Simulation summary

Formula; Symmetry; System; Functional; Remark; Result
pristine (0001) facet of Ru; -; ordered monolayer of the alkyne C20H38 (R-C≡CH → RCC* + ½ H2, R = octadecyl), 3.97 molecules per nm², 1 per cell; rev-vdW-DF2; this kind of calculation missed its lab check; z_max(molecules) − z_max(uncoated surface), excluding H atoms 17.8 Å
dicobalt hexacarbonyl tert-butylacetylene adsorbed on bare Mo(110); -; coverage 0.65 per nm², intact; vdW-DF2; "the same calculation in r2SCAN+rVV10 missed its lab check; partly dissociated, with a bond stretched by over 18%"; energy of adsorption, negative when adsorption is favorable -4.39 eV
Si₃N₄ (amorphous, 4.3 NH₂ + 4.3 NH per nm²); -; "Si atom (in C3H9Si; bonded to 3 C, and to N of the surface) of reacted SiHMe3 (split into C3H9Si (on N) and H (on Si)), coverage 0.86 per nm²"; HSE06 ΔSCF on r2SCAN+rVV10 geometries; "its lab check passed, but had no case like this; one small patch, and a learned potential made the glass; the surface is metastable, as it has a lower form; other products may be lower"; "binding energy Eb of the silicon 2p3/2 level with respect to the vacuum level of the surface without adsorbates (calibrated to one measured line) 104.74 eV; ΔBE(Si 2p3/2) vs. the substrate peak -0.53 eV"
P_B defect in a freestanding h-BN monolayer; -; -; dielectric-dependent range-separated hybrid r2SCAN; -; "lowest-energy charge state for a mid-gap Fermi level 0.00 e; upper limit of the stable charge-state range 1 e; most negative thermodynamically stable charge 0.00 e"
methylated amorphous SiO2 (a model of SiOCH), with 2.8 Si-CH3 and 1.4 OH per nm²; -; "bis(cyclopentadienyl)cobalt adsorbed on a full inhibitor layer of bis(dimethylamino)dimethylsilane (bound by SiMe2(NMe2)2 + H* → SiC4H12N* + C2H7N; 0.7 per nm²), 1.45 nm² cell"; r2SCAN+rVV10; "not checked against measurements; one patch of a glass that a learned potential made; the slab may have a lower form"; molecular adsorption energy, E(surface + molecule) − E(surface) − E(molecule) -0.61 eV
amorphous Al2O3 between TaN(001) electrodes with 4.8 more O per nm²; -; model's 28 Ta atoms bonded to six N in the electrode in a stack; PBEsol on r2SCAN geometries; "atoms' shifts narrowly missed their lab check; one small model of the interface; the stack has a lower, rebuilt form"; "initial-state ⟨ΔEB⟩ of Ta 4f referenced to the mean line inside the electrode -0.02 eV; minimum initial-state Ta 4f binding energy minus the mean value inside the electrode -0.32 eV; max. initial-state Ta 4f BE shift vs. the mean BE inside the electrode 0.48 eV"
regular network Hf-O bond near the interface of a-InGaZn₄O₇ with an a-HfO₂ overlayer; -; 1.7 Å into the amorphous HfO2 from interface 2, total charge 0, reaction: Hf-O + H2 → Hf-H + H-O; r2SCAN + transition-state theory with a kT/h prefactor; "one path at one site in one model; not checked against measurements"; "lg(kf/s⁻¹), ZPE-corrected, at 125 °C 9.9; lg(kf/s⁻¹), ZPE-corrected, at 400 °C 11.3; log10 kr (s⁻¹, ZPE-corrected, T = 125 °C) 7.1; log10 kr (s⁻¹, ZPE-corrected, T = 400 °C) 9.7"
clean AlN(0001)-(2×2) surface with Al adatoms; -; reaction GaCH3(g) → GaCH3* (adsorption of a growth species), 1.00 nm² cell; rev-vdW-DF2//r2SCAN+rVV10; "not checked against measurements; includes a rearrangement of the surface"; adsorption energy Ead (more negative means stronger binding) -2.54 eV
In-Ga-Zn oxide (amorphous, 2:1:2 metal atomic ratio); -; "H atom (neighbours Ga at 1.68 Å (which has 4 O), Zn at 1.94 Å (3 O), In at 2.36 Å (5 O); nearest O at 2.75 and 2.79 Å) at an O vacancy holding one H (charge +1; as H on metal; the missing O was bonded to 1 In, 1 Ga and 1 Zn; nearest metals Ga at 1.8 Å, Zn at 1.9 Å, In at 2.2 Å, In at 3.5 Å and Ga at 3.5 Å)"; LAK on r2SCAN geometries; "such values missed their lab check, which had only other elements; a learned potential made the glass"; "²H NMR quadrupolar coupling parameter C_Q 0.060 MHz; quadrupole asymmetry parameter η 0.39"
bare TiN(100) surface; -; "bis(ethylcyclopentadienyl)ruthenium adsorbed on a full inhibitor layer of butylphosphonic acid (bound by BuPO3H2 → PC4H10O3* + ½ H2; 5.6 per nm²), 1.78 nm² cell, gas at 10 Pa"; transition-state theory on rev-vdW-DF2//r2SCAN+rVV10; "not checked against measurements; its electronic state is in doubt; with estimated vibrations"; log10 θ_mol,eq (fractional, non-reactive) at 250 °C -11.4
wurtzite GaN; P63mc; Si on N's site, charge 0, Cs but nearly C3v symmetry, local vibrational mode: the highest of 3, mainly a stretch of Ga-Si, in a phonon gap; r²SCAN; -; "fractional contribution of the defect's silicon atom to the kinetic energy of the mode 0.69; kinetic energy fraction of the mode localized on a Ga neighbor at 2.21 Å from the defect Si 0.14; kinetic energy fraction of the mode localized on a Ga neighbor at 2.22 Å from the defect Si 0.05; kinetic energy fraction of the mode localized on a Ga neighbor at 2.23 Å from the defect Si 0.02; polar angle θ of the displacement relative to c (defect Si) 18 deg"
wz-AlN with a cation-site Cr concentration of 16.7%; -; stress-free, one quasi-random Al40Cr8N48 cell; GGA-PBEsol; not checked against measurements; "a 3.137 Å; c 4.969 Å"
gas-phase reaction LaCl2Br → LaCl2 + Br; -; -; a collision-limit estimate on ωB97M-V//PBE0-D3(BJ); not checked against measurements; "log10 k∞ (s⁻¹), upper bound, 200 °C -34.0; log10 k∞ (s⁻¹), upper bound, 300 °C -25.2; log10 k∞ (s⁻¹), upper bound, 400 °C -19.0"
elementary step SiBrCH₃* + * → SiCH₃* + Br* on tetragonal MoSi₂(112) with Si termination; -; -; r2SCAN+rVV10//rev-vdW-DF2; the same calculation in rev-vdW-DF2 missed its lab check; intrinsic activation energy of the surface step, from the adsorbed reactant 0.25 eV
gas-phase dissociative electron attachment e⁻ + SiHMe3 → SiHMe2 + CH3⁻; -; -; PBE0-D3(BJ)//ωB97X-D3(BJ); not checked against measurements; 0 K thermochemical threshold energy 3.81 eV
Si₀.₇₅Ge₀.₂₅(110)/SiO₂ interface with Si₀.₇₅Ge₀.₂₅ pseudomorphically strained to Si; -; Si dangling bond (backed by three Si, a centre of the Pb family) near the interface, 0.9 Å into the Si0.75Ge0.25 from interface 1, total charge 0, reaction: Si• + HF → Si-F + H; r2SCAN+rVV10; "one path at one site in one model; the released atom ends up bonded, not free; not checked against measurements"; "initial-state energy, EIS, with the lone neutral dangling bond and HF in the gas phase as the energy zero -0.23 eV; relative energy of the transition state (zero: separated neutral dangling bond and HF gas molecule) 0.80 eV; FS energy referenced to the separated reactants, neutral dangling bond and gas-phase HF -0.37 eV; total-energy change from separated reactants to separated products 0.18 eV"